{"compound": "Y2Al3B3N8", "space_group": "Pm", "method": "r2SCANh", "calculated band gap [eV]": 2.48}
{"compound": "Rb4SrNi3F12", "space_group": "R-3m", "method": "PBE+U", "largest spin moment on one atom [μB]": 1.830}
{"compound": "GdOBr", "space_group": "P4/nmm", "system": "(001)-plane biaxial strain: -1%", "method": "PBE+D3(BJ)", "largest spin moment on one atom [μB]": 6.769, "energy relative to the unstrained cell [meV/atom]": 1.573, "mean in-plane stress, positive in tension [GPa]": -1.303}
{"compound": "W", "space_group": "P63/mmc", "method": "DFT-PBE", "density of states within about 0.2 eV of the Fermi level [states/eV per atom]": 0.986}
{"compound": "AuHO2", "system": "freestanding sheet", "method": "DFT-PBE", "calculated band gap [eV]": 1.39}
{"compound": "Ni4GeSn", "space_group": "P-6m2", "system": "at 7.5 GPa", "method": "AM05", "volume [Å³ per atom]": 12.1}
{"compound": "BiSb3Pb4O14", "space_group": "R-3m", "method": "HSE06@PBE", "calculated band gap [eV]": 2.20}
{"compound": "Al2AsSb", "space_group": "Cm", "system": "Cm atomic arrangement with 61% mixed pairs", "method": "HSE06@PBE", "calculated band gap [eV]": 1.61}
{"compound": "CsInHf2O6", "space_group": "P4/mmm", "method": "HSE06@PBE", "calculated smallest direct gap [eV]": 1.673}
{"compound": "InGaSSe", "space_group": "R3m", "system": "(0001)-plane biaxial strain: -0.8%", "method": "MACE-MPA-0+D3(BJ) (machine-learned potential)", "volume [Å³ per atom]": 25.8}
{"compound": "ScGe2SbS5", "space_group": "P3m1", "method": "r2SCAN+rVV10", "hole mass (harmonic mean over directions) [m_e]": 0.865}
{"compound": "NbRu2IrO8", "space_group": "Cmm2", "method": "PET-OMat-S (machine-learned potential)", "shear modulus (Hill average) [GPa]": 88.16, "Young's modulus (Hill average) [GPa]": 235.4}
{"compound": "MoSn2", "space_group": "P6422", "method": "DFT-r2SCAN", "remark": "doubtful: it includes the strain energy of another functional's geometry", "energy of formation [eV per atom]": 0.23}
{"compound": "PtNi2TeO6", "space_group": "R3", "system": "-2.4% uniaxial strain along [11-20]", "method": "DFT-PBE", "mean transverse strain [%]": 1.005}
{"compound": "Sr2TiSnO6", "space_group": "I4/m", "system": "under uniaxial strain of +1.6% in the [100] direction", "method": "DFT-PBEsol", "volume [Å³ per atom]": 12.6}
{"compound": "MgZrO3", "space_group": "R3c", "method": "DFT-PBE", "remark": "doubtful", "calculated band gap [eV]": 4.72}